DFT results

Within r2SCAN+rVV10, Si(111) terminated with 1 ML H (one per top Si atom) and loaded with 0.9 HF/nm² (surface area of 1.15 nm² per cell) (remark: a rebuilt layer, which a real surface needn't reach) is found to have a mean Bader charge before modification of surface Si bonded to 1 F of the added atoms of -0.01 e, a mean Bader charge of surface Si bonded to 1 added F, after modification of 0.83 e, a mean d(Si–Si) of intact back bonds, pre-modification, surface Si receiving 1 added F of 2.346 Å and a mean Si–Si back-bond length after modification, intact back bonds of surface Si bonded to 1 added F of 2.383 Å.
Within RPBE//rev-vdW-DF2, Cu(P(CH3)3)(acac) adsorbed on Al-terminated θ-CuAl2(001) (acac: acetylacetonate) (remark: the same calculation in rev-vdW-DF2 missed its lab check on binding energies; a bond is so stretched that an adsorbate may be little more than its pieces) is found to have a Gibbs adsorption energy within the harmonic approximation at 200 °C and 10 Pa of -0.16 eV, a Gibbs adsorption energy within the harmonic approximation at 300 °C and 10 Pa of 0.18 eV and a Gibbs adsorption energy within the harmonic approximation at 400 °C and 10 Pa of 0.51 eV.
Within CCSD(T)//PBE0-D3(BJ), the gas-phase reaction SiMe(NMe2)3 + NH3 → Si(NH2)(NMe2)3 + CH4 (remark: not checked against measurements; the barrier from the reactants' complex may be much higher) is found to have a Δ‡H (one step, 298 K, from separated reactants) of 231.8 kJ mol⁻¹.
Within DLPNO-CCSD(T)/CBS//B3LYP-D4 plus ωB97M-V/SMD solvation, the cleavage of the Si–H bond in the Si(OSiH3)3–H cluster model of native silicon oxide by HF2⁻ in aqueous solution (3 additional explicit water molecules, 1 M etchant, associative mechanism) (remark: this method missed its lab check) is found to have a Gibbs free energy barrier at 25 °C (largest rise from the reactants or any preceding minimum) of 90.0 kJ mol⁻¹ and a log10 of the reaction rate per bond in 1/s from the Eyring equation at 25 °C with 1 M etchant of -3.0.
Within r2SCAN-D4//ωB97X-D3(BJ), the electron-impact fragmentation of RuH2F gas into a rearranged RuH2⁺ cation and the atomic anion F⁻ (remark: not checked against measurements; a species has a lower, rearranged form) is found to have a thermochemical threshold at 0 K of 8.75 eV.
Within DFT-r2SCAN, an O atom (bonded to 2 Ga and 1 Zn; 2.78 Å from the defect) at interstitial H (charge -1; as H on metal; nearest metals Ga at 1.6 Å, Zn at 2.1 Å, Ga at 3.2 Å, Zn at 3.4 Å and In at 3.7 Å) in low-density a-InGaZnO4 (ρ = 4.75 g/cm³) (remark: not checked against measurements; a learned potential made the glass; usually not the lowest form at this charge; without the cell's charged background, about 0.2 eV higher per unit of positive charge; with the core hole its sign may differ) is found to have an initial-state O 1s binding energy relative to the average for oxygen in the defect-free film of -0.40 eV and an initial-state contribution to the O 1s binding energy shift, referenced to the same atom with no defect present of -0.13 eV.
Within ωB97X-D3(BJ), gaseous Zr(OtBu)⁻ (triplet, anion of: (tert-butoxo)zirconium) is found to have a ZPE correction of 3.397 eV.
Within HSE06 on r2SCAN geometries, Si-substituted GaAs (F-43m, 3.12% Si occupancy on the Ga site, 6.9×10²⁰ cm⁻³) (neutral dopants in a periodic supercell, undoped r2SCAN lattice parameters, without SOC) (remark: not checked against measurements; the sampled k-points may miss some valleys) is found to have an electron Fermi energy referenced to the conduction band edge of 0.715 eV.